At the r2SCAN+rVV10 level, PbGeAsO6 (P312) shows a V/N of 11.6 Å3/atom.